Crystal, Case, Functional, Remark, Result
β-Si3N4(0001) with 6.0 surface NH2 and 6.0 surface NH species per square nanometre, "reaction N-H* + Hf(OMe)4 → N-Hf(OMe)3* + MeOH (first ligand exchange), cell cross-section 1.50 nm² parallel to the surface", ωB97M-V//r2SCAN+rVV10, not checked against measurements, "adsorption energy before reaction (negative if bound) -1.24 eV; reaction energy (from the separated reactants to the separated products) 0.11 eV; reaction energy (from the separated reactants to the separated products, at the best site found) -0.53 eV; reaction energy (from the separated reactants to the adsorbed products, before desorption) -0.73 eV; desorption energy of the gaseous product 0.83 eV"
"Si(100)-(2×1):H, one H per surface dimer atom", "reaction Si-H* + Si(OEt)4 → Si-Si(OEt)3* + EtOH (ligand exchange on a hydrogen-ended surface), cell cross-section 1.18 nm² parallel to the surface", RPBE//r2SCAN+rVV10, not checked against measurements, "adsorption energy before reaction (negative if bound) 0.39 eV; reaction energy (from the separated reactants to the separated products) 1.20 eV; reaction energy (from the separated reactants to the separated products, at the best site found) 1.18 eV; reaction energy (from the separated reactants to the adsorbed products, before desorption) 1.57 eV; desorption energy of the gaseous product -0.37 eV"
"4H-SiC(0001), with one OH on each top Si atom", "reaction O-H* + MoO2Cl2 → O-MoO2Cl* + HCl (first ligand exchange), cell cross-section 0.98 nm² parallel to the surface", HSE06-D3(BJ)//r2SCAN+rVV10, not checked against measurements; on the hexagonally stacked one of this polytype's two terraces, "adsorption energy before reaction (negative if bound) -0.52 eV; reaction energy (from the separated reactants to the separated products) -0.44 eV; reaction energy (from the separated reactants to the separated products, at the best site found) -0.52 eV; reaction energy (from the separated reactants to the adsorbed products, before desorption) -0.78 eV; desorption energy of the gaseous product 0.34 eV"
clean GaN(11-20) surface, "reaction SiH4(g) → SiH3* + H* (dissociative adsorption; SiH3 goes to the N atom and H to the Ga atom) at two bonded surface atoms (bare Ga and bare N), cell cross-section 1.14 nm² parallel to the surface", RPBE//r2SCAN+rVV10, not checked against measurements, adsorption energy before reaction (negative if bound) 0.12 eV; reaction energy (from the separated reactants to the product) -0.92 eV
"hydroxylated monoclinic HfO2(-111), with 2.3 terminal OH and 2.3 bridging OH per nm²", "reaction O-H* + HfI4 → O-HfI3* + HI (first ligand exchange), 1.31 nm² cell", r2SCAN+rVV10, not checked against measurements; other bonds change too, adsorption energy before reaction (negative if bound) -2.92 eV
"H-covered Si(001)-2×1, with one Ge atom just under the site", "reaction Si3H8(g) + H* → SiH3* + Si2H6(g) (exchange with a surface group; the molecule's Si atom gives one of its own H atoms to the leaving group, and takes the surface's) at a surface Si atom, 2.36 nm² cell", r2SCAN+rVV10, not checked against measurements, "adsorption energy before reaction (negative if bound) -0.43 eV; reaction energy (from the separated reactants to the separated products) -0.23 eV; reaction energy (from the separated reactants to the adsorbed products, before desorption) -0.52 eV; desorption energy of the gaseous product 0.30 eV"
AlN(10-10) with adsorbed NH2 (one per top Al) and H (one per top N), "reaction N-H* + AlBr3 → N-AlBr2* + HBr (first ligand exchange), cell cross-section 0.93 nm² parallel to the surface", r2SCAN+rVV10, not checked against measurements, "adsorption energy before reaction (negative if bound) -2.42 eV; reaction energy (from the separated reactants to the separated products) -1.08 eV; reaction energy (from the separated reactants to the separated products, at the best site found) -1.55 eV; reaction energy (from the separated reactants to the adsorbed products, before desorption) -2.51 eV; desorption energy of the gaseous product 1.44 eV"
"clean Si(001)-2×1, with one Ga atom in the nearest like top site that isn't bonded to the site", "reaction SiH4(g) → SiH3* + H* (dissociative adsorption) at the two atoms of one dimer (bare Si and bare Si), 2.36 nm² cell", rev-vdW-DF2//r2SCAN+rVV10, not checked against measurements, adsorption energy before reaction (negative if bound) -0.39 eV; reaction energy (from the separated reactants to the product) -2.05 eV